Simulation summary

ordered Zr0.5Ti0.5NiGe (P-4m2) / DFT-LDA / shear modulus (Hill average): 90.77 GPa / Young's modulus (Hill average): 230.3 GPa / Poisson's ratio (Hill average): 0.268 / longitudinal speed of sound in a polycrystal: 6.266 km/s / transverse speed of sound in a polycrystal: 3.526 km/s / elastic Debye temperature: 471.2 K